r2SCAN gives Sc3SnS6 (R-3) (at 600 K) a median mean free path of heat-carrying phonons of 33 nm, a median group velocity of heat-carrying phonons of 2.8 km s⁻¹ and a median lifetime of heat-carrying phonons of 8.7 ps.
r2SCAN + spin-orbit coupling gives p-type carriers in monoclinic Pb$_2$CdO$_2$Cl$_2$ (C2/m) a S (900 K, doping 1e+18 cm⁻³) of 728 μV K⁻¹, a S (900 K, doping 1e+19 cm⁻³) of 529 μV K⁻¹, a S (900 K, doping 1e+20 cm⁻³) of 334 μV K⁻¹ and a S (900 K, doping 1e+21 cm⁻³) of 158 μV K⁻¹.
r2SCAN gives tetragonal pentaniobium trisilicide (Nb$_5$Si$_3$) (I4/mcm) an enthalpy of formation of -0.7 eV atom⁻¹. In experiments on Nb5Si3 (I4/mcm), the formation enthalpy is -486 kJ/mol (298 K).
r2SCAN gives rhombohedral ScIn(BO$_3$)$_2$ (R$\bar{3}$) an average Sc vibrational frequency ω$_{av}$ of 276 cm-1, an average In vibrational frequency ω$_{av}$ of 169 cm-1, an average B vibrational frequency ω$_{av}$ of 897 cm-1 and an average O vibrational frequency ω$_{av}$ of 511 cm-1.
r2SCAN predicts that tetragonal Ba$_2$AuScO$_4$ (P4/mmm) (T = 300 K) has a 100 × F$_{cubic}$/F$_{harmonic}$ at classical thermal displacements of 17, a percentage of the inverse lifetime of heat-carrying phonons due to four-phonon collisions of 12 and a percentage contribution of tunneling to thermal conductivity of 8.
r2SCAN+rVV10 gives RbNaThBr6 (P-31c) (remark: has imaginary modes; without LO-TO splitting) a maximum zone-center phonon frequency (no LO-TO splitting) of 213 cm-1.
HSE06 gives the Te 3d5/2 level in orthorhombic tetraindium tritelluride (In$_4$Te$_3$) (Pnnm) a core-level-to-VBM binding energy difference of 569.47 eV.
HSE06 + spin-orbit coupling predicts that p-type carriers in 1:2 ordered perovskite barium magnesium niobate has a S (300 K, doping 1e+18 cm⁻³) of 738 μV K⁻¹, a S (300 K, doping 1e+19 cm⁻³) of 540 μV K⁻¹, a S (300 K, doping 1e+20 cm⁻³) of 344 μV K⁻¹ and a S (300 K, doping 1e+21 cm⁻³) of 159 μV K⁻¹.
r2SCAN gives orthorhombic SrAu$_2$SiSe$_4$ (I222) a powder d$_{eff}$ of 8.47 pm/V, a d$_{max}$ for E(2ω) ∥ E(ω) of 11.6 pm/V and a nonlinear optical Miller delta δ$_M$ of 0.041 pm/V.
r2SCAN predicts that ZnSnAsP (I212121) (remark: signs depend on the cell's orientation) has a piezoelectric modulus e$_{14}$ of -0.07 C/m², a piezoelectric modulus e$_{25}$ of -0.07 C/m² and a piezoelectric modulus e$_{36}$ of -0.05 C/m².
r2SCAN gives Al2(SeO3)3 (P63/m) a single-axis rms displacement u$_{rms}$ (Al, 0 K) of 0.047 Å, a single-axis rms displacement u$_{rms}$ (Se, 0 K) of 0.037 Å and a single-axis rms displacement u$_{rms}$ (O, 0 K) of 0.059 Å.
r2SCAN+rVV10 gives MnTe2S6 (C2/m) (at 300 K) a median mean free path of heat-carrying phonons of 21 nm, a median group velocity of heat-carrying phonons of 2.4 km s⁻¹ and a median lifetime of heat-carrying phonons of 8.0 ps.